We ran DFT-r2SCAN on BeCaSiO4 in I-4 and found that its electronic permittivity by r2SCAN is 2.74. When double perovskite WCdBa2O6 is calculated with DFT-r2SCAN, the electronic permittivity by r2SCAN is 4.44.